Bi5LaO9 [Cm] / r2SCAN+rVV10 / conduction-band mass along the layers: 0.82 m0 / conduction-band density-of-states effective mass: 2.4 m0 / effective DOS N_c (T = 300 K): 9.1e+19 per cm³ / E_CB2 − E_CB1: 1.24 eV / m_h: 3.8 m0 / in-plane m_h*: 2.6 m0